Calculated properties

Calculations on B2 CsBr with r2SCAN and r2SCAN+rVV10 yield an electronic permittivity of 2.95, an ionic permittivity of 3.49, a refractive index of 1.72, a birefringence of 0.000, a reflectance below the gap of 0.070 and an electronic polarisability of 7.26 Å³ per formula unit. When it is measured, the electronic permittivity is 2.78 (square of refractive index) and the refractive index is 1.66.